Q: What does r²SCAN+rVV10 give for the reaction O-GaMe2* + Me2NNH2 → O-GaMe(NHNMe2)* + CH4 (co-reactant's ligand exchange; following O-H* + GaMe3 → O-GaMe2* + CH4; the grafted Ga is bonded to one O and one OH of the surface) on α-cristobalite SiO2(101) with 4.9 single silanols per nm² (1.63 nm² cell) (remark: this method missed its lab check on barriers)?
A: The activation barrier (from the adsorbed state) is 1.21 eV, the transition-state energy (relative to the separated reactants) is -0.08 eV and the reverse barrier (from the adsorbed products) is 0.76 eV.